formula  symmetry  system  method  remark  result
orthorhombic Ga2InN3  Pmn21  Cd atom occupying an In lattice site (Cd_In), 1 in 4  LDA  doubtful  net spin moment of the cell 0.000 μB; largest spin moment on one atom 0.000 μB
(110) cubic CsLiO4Se surface  F-43m  8.6 Å film  MACE-MPA-0 (machine-learned potential)  -  surface energy 0.40 J/m²